DFT results

Crystal & Space group & Case & Functional & Remark & Result \\
\hline
tetragonal TiPt$_5$P & P4/mmm, #123 & strained +1.5% in shear between [110] and [001] & DFT-HSE06 & - & lowest optical-branch frequency at the BZ center (negative for an imaginary mode) 71.20 1/cm \\
NbCo3Al2 & P4/mmm & at 5 GPa & DFT-HSE06 & - & lowest optical-branch frequency at the BZ center (negative for an imaginary mode) 145.4 1/cm \\
RhPdAg4 & Pmmm & - & DFT-r2SCAN & - & lowest optical-branch frequency at the BZ center (negative for an imaginary mode) 52.91 1/cm \\
tetragonal ZnMoPt$_6$ & P4/mmm, #123 & - & PET-OMAD-S (machine-learned potential) & - & lowest optical-branch frequency at the BZ center (negative for an imaginary mode) 88.99 1/cm \\
cubic ScCo$_2$Al & Fm$\bar{3}$m, #225 & lattice parameters set to ScCo$_2$Sn values & HSE03 & doubtful & lowest optical-branch frequency at the BZ center (negative for an imaginary mode) 131.4 1/cm \\
monoclinic ordered AlSb$_{0.6}$As$_{0.4}$ & Cm, #8 & +2.25% (001) biaxial strain, out-of-plane dimension fixed & DFT-HSE06 & - & lowest optical-branch frequency at the BZ center (negative for an imaginary mode) 67.41 1/cm \\
TiHfSSe3 & P3m1 & at 0.5 GPa & r²SCAN+rVV10 & - & lowest optical-branch frequency at the BZ center (negative for an imaginary mode) 27.27 1/cm \\
trigonal Ba$_3$Zr$_2$PbO$_9$ & P$\bar{3}$m1, #164 & (0001) in-plane biaxial strain of -0.75% & DFT-r2SCAN & - & lowest optical-branch frequency at the BZ center (negative for an imaginary mode) 77.59 1/cm; mean high-frequency relative permittivity 4.612; long-wavelength refractive index n$_∞$ averaged over polarisation directions 2.148; optical birefringence (extraordinary minus ordinary) 0.007 \\
hexagonal CaAgSb & P6$_3$mc, #186 & - & PET-OMAD-S (machine-learned potential) & - & lowest optical-branch frequency at the BZ center (negative for an imaginary mode) 71.10 1/cm \\
hexagonal Ta$_3$AlC$_2$ & P6$_3$/mmc, #194 & uniaxial strain ∥ [1$\bar{1}$00]: +1% & DFT-PBEsol & - & lowest optical-branch frequency at the BZ center (negative for an imaginary mode) 49.66 1/cm \\
YAl2InO6 & R-3 & - & DFT-r2SCAN & - & lowest optical-branch frequency at the BZ center (negative for an imaginary mode) 98.18 1/cm; mean high-frequency relative permittivity 3.389; long-wavelength refractive index n$_∞$ averaged over polarisation directions 1.841; optical birefringence (extraordinary minus ordinary) 0.003 \\
monoclinic TiNbVN$_3$ & Cm, #8 & - & DFT-PBEsol & - & lowest optical-branch frequency at the BZ center (negative for an imaginary mode) 245.4 1/cm; electron-phonon mass enhancement parameter λ 0.294; mean free path l$_e$ of conduction electrons at room temperature 4.653 nm \\